Computed values

r2SCAN+rVV10 gives Li3Al5Te8 [P1] a density of 4.13 g/cm³, an energy above competing phases of 92 meV/atom and a cohesive energy of 3.36 eV/atom.
r2SCAN+rVV10 gives the (010) surface of Rb5Sc4O8 [Cmmm] a work function of 2.4 eV.
r2SCAN gives SrHg3Ru4O12 [C2/m] a largest atomic moment of 1.28 μB, a magnetisation of 0.00 T, a size of the spin polarisation at Fermi level of 0.00 % and a lead of parallel spins over the best other order of -199 meV per magnetic atom.
HSE06 gives Pb2HfO6 [P42/mnm] a calculated least direct gap of 2.10 eV.
r2SCAN gives RhZnP [Pnma] a bulk modulus of 153 GPa.
r2SCAN gives BaTb<sub>2</sub>Rh<sub>3</sub>Ir<sub>3</sub> (0001) [P-3m1, trigonal] a surface energy of 0.8 J/m2.
r2SCAN predicts that Zr<sub>7</sub>W<sub>16</sub>SbO<sub>64</sub> [R3, rhombohedral] has a volume of 18 Å³/atom.
r2SCAN, from the Fermi surface gives AcAl<sub>3</sub> [P6<sub>3</sub>/mmc, hexagonal] a mean plasma frequency of 3.46 eV.
r2SCAN+rVV10 predicts that GeSi<sub>3</sub>C<sub>4</sub> (10-10) [P6<sub>3</sub>mc, hexagonal] has a surface energy of 2.6 J/m2.
RPBE gives Cu<sub>3</sub>SeBr<sub>2</sub> (010) [Imm2, orthorhombic] (slab: large) (remark: relaxed again to a volume 10% larger than its try's) an adsorption energy of O by RPBE of 2.36 eV, an adsorption energy of OOH by RPBE of 4.44 eV and an adsorption energy of O less that of OOH by RPBE of -2.08 eV.
r2SCAN+U+rVV10 gives Lu<sub>3</sub>CuO<sub>6</sub> (1-10) [P-1, triclinic] an ionization potential of 6.3 eV.
r2SCAN predicts that Rb5Ba3WSb3O16 [P1] has a bulk modulus of 40 GPa.
HSE06 predicts that (NH<sub>4</sub>)<sub>4</sub>Rb<sub>4</sub>NaCd<sub>6</sub>InF<sub>24</sub> [P-1, triclinic] has a calculated band gap of 5.3 eV.
r2SCAN predicts that GaTaTe2 [P-6m2] has a density of 7.42 g/cm³, an energy above competing phases of 327 meV/atom, a cohesive energy of 3.95 eV/atom and a states at Fermi level of 0.49 per eV per atom.
r2SCAN predicts that Ta<sub>49</sub>Ni<sub>11</sub>Si<sub>12</sub> [P422, tetragonal] has a density of 14.27 g/cm³, an energy above competing phases of 29 meV/atom, a cohesive energy of 7.35 eV/atom and a states at Fermi level of 0.54 per eV per atom.
r2SCAN gives Os<sub>2</sub>Al<sub>3</sub> [I4/mmm, tetragonal] a formation energy of -0.6 eV/atom.